Task: estimate the DD-RSH-CAM result for the Pd_In defect in zinc-blende InAs [F4̄3m].
Answer: d_min(Pd–As), q = 0 2.45 Å, off-centre displacement of the Pd atom at charge 0 0.04 Å, d_min(Pd–As), q = -1 2.46 Å and off-centre displacement of the Pd atom at charge -1 0.07 Å